DFT results

Crystal  Symmetry  Functional  Remark  Result
ZrTi2Co  Cmcm, No. 63  r2SCAN meta-GGA  -  mass per unit volume 6.09 g/cm³; energy relative to the most stable decomposition products 45 meV per atom; E_coh 5.10 eV atom⁻¹; electronic density of states at the Fermi level N(EF) 0.90 per eV per atom
(21-31) Bi6IrO12 surface  R-3, No. 148  r2SCAN meta-GGA  perhaps lowered by a distortion  specific surface energy 0.43 J m-2
BaGa3SbO5  Cm  r2SCAN meta-GGA  -  formation energy from the elements -1.94 eV atom⁻¹
MoNi2Cu  Pmmn, No. 59  r2SCAN meta-GGA  -  net magnetic moment μ 0.00 μB per atom
NaCd2InS4  R32, No. 155  r2SCAN+rVV10  -  formation energy from the elements -0.68 eV atom⁻¹
GeSi2Se6  P2_1/c, No. 14  r2SCAN+rVV10  -  calculated band gap Eg 2.04 eV
Tm5ZrMnCo9Si2  P3m1, No. 156  r2SCAN meta-GGA  -  modulus of rigidity 58 GPa; Young's modulus E 152 GPa
VCrMn4Co6B6  Amm2, No. 38  r2SCAN+DMFT at 600 K with a fixed double counting, paramagnetic  -  DMFT gap in the paramagnetic phase 0.0 eV; DMFT local moment μ_loc (instantaneous) 2.56 μ_B